AlN in the flat-layer P6_3/mmc-type hexagonal structure (planarity imposed), 16.7% of cation sites occupied by Lu, lattice-matched in plane to wurtzite (0001), biaxially strained by -3%, one SQS supercell (Al40Lu8N48) by r2SCAN+rVV10 → average Bader charge of Al 2.51 e, average Bader charge of Lu 1.92 e, average Bader charge of N -2.41 e
PdAl (P213), O substituting for Pd in an off-center position by PBEsol (remark: not checked against measurements) → formation energy above that of the most favorable O site, at the Pd-rich extreme where the formation energy of a native defect falls to zero 0.70 eV, formation energy above that of the most favorable O site, at the Al-rich extreme where the formation energy of a native defect falls to zero 0.00 eV, defect formation energy relative to the lowest-energy O site, with chemical potentials halfway between their extremes 0.00 eV
gas-phase reaction BCl(OH)2 → BCl(OH) + OH by PBE0-D3(BJ) (remark: not checked against measurements) → enthalpy of bond dissociation at 298 K 597.8 kJ mol⁻¹, ΔS_rxn at 298 K and 1 bar 169 J/(mol K)
clean W(110), C atom (bonded to H and 2 N) of intact adsorbed 1,2,4-triazole, adsorbed at a surface density of 0.88 × 10¹⁴ per cm² by RPBE ΔSCF on r2SCAN+rVV10 geometries (remark: its lab check passed, but had no case like this) → binding energy E_b of the carbon 1s level with respect to the Fermi energy after calibration to one experimental line 285.74 eV
wurtzite AlN, silicon substituting for nitrogen (SiN), charge +2, spin 3/2, about C3v symmetry, nucleus: Si with 4 Al at 2.39 to 2.42 Å, part of the defect and with the most spin by r2SCAN on HSE06 geometries (remark: the isotropic part lacks core polarization) → A_iso(²⁹Si) -64.6 MHz, anisotropic ²⁹Si hyperfine constant b (A∥ = a + 2b) 1.05 MHz
nitrogen-deficient layered hexagonal Al0.67Sc0.33N (no buckling allowed) with Mg at a cation fraction of 12.5% compensated by vacancies at 4.17% of the nitrogen positions, no applied stress, one SQS realization with cell contents Al26Sc16Mg6N46 by PBEsol (remark: not checked against measurements) → unit-cell edge length a 3.482 Å, unit-cell edge c 4.286 Å
reaction HF + SiBr(SiH3)3 → HBr + SiF(SiH3)3 in aqueous solution, undissociated solutes at 1 mol L⁻¹ in pure water, no explicit solvent molecules by ωB97M-V/SMD//B3LYP-D4 (remark: checked against only a few measurements; the continuum hydrates HF too weakly) → G(products) − G(reactants) at 25 °C -4.9 kJ mol⁻¹, E_el(products) − E_el(reactants) 3.7 kJ mol⁻¹
hydroxylated monoclinic ZrO2(-111), with 4.5 bridging OH per nm², surface O atom (bonded to 3 Zr; 1.8 Å below the surface's top heavy atom; one of 3 alike) by r2SCAN+rVV10 → O-Zr bond length (min) 2.05 Å, maximum O–Zr bond length 2.15 Å
(111)-oriented TiN terminated by a full monolayer of NH instead of the next plane of nitrogen, HfCl4 adsorbed, 0.93 nm² supercell by rev-vdW-DF2//r2SCAN+rVV10 (remark: not checked against measurements) → molecular E_ads, negative for exothermic adsorption -1.31 eV
aqueous [TeF2(OH)2], seesaw, singlet by B3LYP-D4/C-PCM with no outer waters → r(O–H) for the most positive H 0.977 Å, zero-point energy (ZPE) 78.3 kJ mol⁻¹, tellurium coordination number (CN) 4
reconstructed fluorinated rutile TiO2(110) surface with terminal and bridging F, after adsorption of 1.7 HF/nm², removal of one surface atom as TiF4(g), 1.15 nm² surface cell by r2SCAN+rVV10 (remark: not checked against measurements; a rebuilt layer, which a real surface needn't reach; an upper bound; sensitive to the slab's thickness) → ΔE_removal at the most favorable site found, with any ligands drawn from the surface 2.68 eV
a-SiO2 with CH3 bonded to surface Si at 4.1 groups/nm², C atom (in C2H4O; bonded to H, O and C, and to C of the surface) of reacted MeCHO (turned into C3H7O (with CH3 from the slab, on Si)), adsorbed at a surface density of 0.69 × 10¹⁴ per cm² by r2SCAN+rVV10 (remark: one small patch, and a learned potential made the glass; other products may be lower) → d(C–H) 1.09 Å, d(C–O) 1.45 Å, bond length d(C-C) 1.51 Å, length of the C–C bond to the surface 1.52 Å, height above the topmost non-hydrogen atom of the adsorbate-free surface -1.0 Å
bare Mo(110), bis(ethylbenzene)molybdenum adsorbed on a full inhibitor layer of pyridine (bound by pyridine → C5H4N* + ½ H2; 4.6 per nm²), less one molecule per cell,, 1.54 nm² cell by transition-state theory on optB88-vdW//r2SCAN+rVV10 (remark: not checked against measurements; a structure isn't fully relaxed; with estimated vibrations) → Arrhenius activation energy of molecular desorption at 250 °C 0.69 eV, lg(k_des/s⁻¹), molecular desorption, T = 150 °C 10.2, lg(k_des/s⁻¹), molecular desorption, T = 250 °C 11.8, lg(k_des/s⁻¹), molecular desorption, T = 350 °C 12.8
β-Ga2O3, fluorine substituting for oxygen (FO), defect charge +1, O site with CN = 3, host d(O–Ga) = 1.84–1.94 Å by r²SCAN (remark: such values missed their lab check, which had only other elements) → initial-state Ga 2p BE shift vs. pristine bulk (one atom, 1.9 Å from defect center) 0.91 eV, initial-state Ga 2p core-level shift (CLS) in binding energy vs. pristine bulk, mean over 2 atoms 2.2 Å from the defect centre 0.75 eV
the transition state for diffusion of F into the Si-terminated C54-TiSi2(111) surface, axes a < b < c, the most weakly bound atom of an adsorbed layer of 10.3 F atoms/nm² (7 per cell), with the others left on the surface, between its most stable site up to 2.15 Å deep and that 2.15 to 4.3 Å deep by rev-vdW-DF2 (remark: the clean surface is partly reconstructed; the layer reconstructs the surface, and other reconstructions may be lower; the saddle leads to a state with a displaced host atom) → wavenumber ν̃ of the lower of two localised F modes across the path in a static lattice 250 cm⁻¹, wavenumber ν̃ of the higher of two localised F modes across the path in a static lattice 395 cm⁻¹
hydrolytic cleavage of the zirconium–oxygen bond of the ZrO2 model compound Zr(OH)3-OZr(OH)3 by H3O⁺ in aqueous acid, hydrolysis in 1 M etchant with 3 extra explicit solvent waters by PBE0-D3(BJ)/SMD//B3LYP-D4 (remark: this method missed its lab check; the change with temperature is unreliable; the metal has fewer neighbors than in many solids, so may react far more easily than its film; the metal may hold too few waters; ωB97M-V's barriers on metals are below measured ones; forms with a further bridge, which can be much lower, were left out) → log10 k (Eyring, per bond, k in s⁻¹, 80 °C, 1 M etchant) 5.9, log10 k (Eyring, per bond, k in s⁻¹, 160 °C, 1 M etchant) 7.0
the reaction Co(CO)(NO)* → Co(NO)* + CO* on Co(0001) by rev-vdW-DF2 (remark: this method puts whole depositions too far uphill; a ligand is bound by another atom than usual) → reaction energy at infinite separation of the adsorbed species 0.23 eV
monoclinic HfO2, rhodium interstitial (Rh_i), M_tot = 1 μ_B at q = +2, M_tot = 0 μ_B at q = +1 by r²SCAN (remark: such energies were too low in their lab check) → vertical optical emission energy, conduction band to defect, charge +2 before capture 2.13 eV, vertical absorption energy for exciting an electron from the defect at charge +1 to the conduction band 3.91 eV
phosphorus-doped oxide (PSG) with 1 P per 8 Si (Si32P4O74 cell), one Ar atom, most stable site in a single supercell, center 3.31 Å from the nearest unperturbed host atom, shortest guest–host distance d(Ar–O) = 3.32 Å by PBE0-D3(BJ) on r2SCAN+rVV10 geometries (remark: not checked against measurements; the glass is a bond-switching model) → ΔE_sol (free gas → dissolved state, negative if exothermic) -0.25 eV
the reaction (Cp)* → cyclo[CCHCHCHCH]* + H* on Al-terminated Al3Ta(110) by rev-vdW-DF2 (remark: this method missed its lab check) → forward activation barrier from the adsorbed reactant 1.55 eV
polar orthorhombic (Pca21) HfO2 with La on 3.12% of the cation sites and Nb on 3.12% of the cation sites, stress-free, one quasi-random Hf30LaNbO64 cell, single domain, axis 1 the long one and 3 along the polarization as counted from fluorite by r2SCAN+rVV10 (remark: not checked against measurements) → elastic stiffness constant C44 95 GPa, elastic stiffness constant C55 94 GPa, elastic stiffness constant C66 135 GPa
gas-phase reaction La(NMe2)3 + NH3 → La(NH2)(NMe2)2 + HNMe2 by CCSD(T)//PBE0-D3(BJ) (remark: not checked against measurements) → ΔH_298K for the reaction 4.7 kJ mol⁻¹
superlattice built from repeated rutile TiO2/ZrO2 (100) bilayers, period of 3 + 1 cation planes, relaxed to zero stress, P2, referred to the parent rutile axes by PBEsol (remark: the same calculation in r2SCAN+rVV10 missed its lab check; the cell is polar, so this may be a frozen ferroelectric's response; undoped rutile TiO2 comes out much too soft) → frequency of the soft mode polarized along a 156 cm⁻¹, frequency of the soft mode polarized along b 156 cm⁻¹, soft phonon frequency for polarization along c 222 cm⁻¹, ratio of the soft-mode dielectric strength to the ionic permittivity along a 0.27, fraction of the b-axis ionic permittivity due to the soft mode 0.36, fraction of the c-axis ionic permittivity due to the soft mode 0.60
low-density a-InGaZnO4 (ρ = 5.53 g/cm³), H atom (of a hydroxyl; nearest O at 1.005 and 1.70 Å; its O has Ga at 1.94 Å (which has 4 O), Zn at 2.00 Å (4 O), In at 2.34 Å (5 O)) at an O vacancy holding two H (charge +2; as one H on metal and a hydroxyl; the missing O was bonded to 2 In and 1 Zn; nearest metals In at 2.1 Å, In at 2.1 Å, Zn at 2.6 Å, Zn at 3.6 Å and Zn at 3.6 Å) by LAK on r2SCAN geometries (remark: such values missed their lab check, which had only other elements; a learned potential made the glass) → ²H quadrupolar coupling constant (C_Q) 0.180 MHz, asymmetry η_Q of the quadrupole coupling tensor 0.02